First-principles data

PBEsol+DMFT gives Ca2MnSbO6 [C2/m] (remark: not the ground state) a maximum long-time d-shell magnetic moment in the paramagnetic phase of 3.894 μ_B and a maximum instantaneous local moment of a d shell of 3.973 μ_B.
r2SCAN gives Zn2Lu2AlGaSe2Te6 [P1] a heat of formation of -0.83 eV/atom.